| crystal | system | functional | remark | C 1s binding energy (referenced to the vacuum level of the adsorbate-free surface, calibrated to one measured line) [eV] |
|---|---|---|---|---|
| dried a-SiO2 with strained, exposed Si atoms and 1.4 free OH groups per nm² | C atom (bonded to 3 H and Al; one of 2 alike) of intact adsorbed AlMe2Cl, surface concentration Γ = 0.69 nm⁻² | PBEsol ΔSCF on r²SCAN+rVV10 geometries | its lab check passed, but had no case like this; one small patch, and a learned potential made the glass; the surface is metastable, as it has a lower form; at best metastable, as a reacted form is lower | 289.47 |